Simulation summary

[DFT-r2SCAN] TaTi3C4 (space group Cmmm, no. 65): Ti 3d partial density of states at the Fermi level per eV per Ti atom = 0.29, Ta 5d partial density of states at the Fermi level per eV per Ta atom = 0.24, C 2p partial density of states at the Fermi level per eV per C atom = 0.13
[DFT-r2SCAN] AlInZn2La (space group I-4m2, no. 119): mean atoms-in-molecules (AIM) basin volume for La = 23.8 Å³, mean atoms-in-molecules (AIM) basin volume for Zn = 20.1 Å³, mean atoms-in-molecules (AIM) basin volume for In = 24.2 Å³, mean atoms-in-molecules (AIM) basin volume for Al = 17.6 Å³
[r2SCAN+rVV10] C5H3NO5 (space group C2/c, no. 15): EFG tensor eigenvalue Vzz for N = -1.46 ×10²¹ V/m², (Vxx − Vyy)/Vzz at the N site = 0.82, magnitude of CQ(N) = 0.724 MHz, highest ν_NQR(N) = 0.691 MHz
[DFT-r2SCAN] Mo5Ta (space group P4/mmm, no. 123): volume = 16.0 Å³ per atom
[r2SCAN+rVV10] Ba5ScS6 (space group C2/m): absorption cross section per unit volume of a small sphere in water from 400 to 700 nm = 0.84 μm²/μm³, absorption cross section per unit volume of a small sphere in water from 700 to 1350 nm = 6.5 μm²/μm³
[DFT-r2SCAN] Pb2OsO5(OH) (space group Cm): E_above_hull = 0.0 meV atom⁻¹, cohesive energy = 4.47 eV per atom, crystallographic density Dx = 8.48 g/cm³, E_form (SOC) = -1.093 eV per atom
[r2SCAN+rVV10 shifted to the HSE06 gap] AlKH4P4O14 (space group P-1, no. 2): principal refractive index at 589 nm (29° from b) = 1.54, index of refraction at 30° to the a-axis for a wavelength of 589 nm = 1.57, index of refraction at 589 nm for light polarized 34° from the c-axis = 1.58
[DFT-r2SCAN] SbAs3 (space group Pmmn, no. 59): density of states at the Fermi level with spin-orbit coupling = 0.07 per eV per atom
[r2SCAN+U] VBa3O5 (space group P4/ncc, no. 130): net spin moment = 0.00 μB/atom
[DFT-r2SCAN] Ti3TaC2 (space group R-3m): (ρλ)_max (worst transport axis) = 13.1 ×10⁻¹⁶ Ω m²
[DFT-r2SCAN] Ir7Zr (space group Fm-3m, no. 225): N(EF) = 0.60 per eV per atom
[DFT-r2SCAN] BaCuSe2O6 (space group C2/c, no. 15): elastic constant C11 = 45.5 GPa, elastic constant C12 = 30.7 GPa, elastic constant C13 = 35.8 GPa, elastic constant C22 = 77.2 GPa, elastic constant C23 = 49.6 GPa, elastic constant C33 = 101 GPa
[r2SCAN + spin-orbit coupling] PtPdFe2 (space group Cmmm, no. 65): magnetocrystalline anisotropy energy per unit volume = 3.16 MJ/m³, MAE = 0.54 meV per magnetic atom, magnetic anisotropy field HK = 5.3 T, dimensionless magnetic hardness (κ) = 1.33, theoretical (BH)_max = 446 kJ/m³, spin magnetization = 1.50 T
[DFT-r2SCAN] Pt3Pd8Mg2 (space group P-1, no. 2): density of states at the Fermi level with spin-orbit coupling = 1.19 per eV per atom
[DFT-HSE06] Zr3Ni4Sb4 (space group I-42m): calculated band-gap energy = 0.85 eV
[DFT-r2SCAN] Zn5Ga2Al4 (space group C2/m): zinc 3d occupation number per atom = 10, EF-referenced center of mass of the occupied Zn 3d partial DOS = -7.78 eV, gallium 4s occupation number per atom = 1.3, EF-referenced center of mass of the occupied Ga 4s partial DOS = -5.67 eV, gallium 4p occupation number per atom = 2.3, EF-referenced center of mass of the occupied Ga 4p partial DOS = -3.81 eV